Simulation summary

## MgCdSTe (P3m1), (11-20) surface, 6.5 Å film
GGA-PBEsol results
theoretical smallest direct gap: 2.071 eV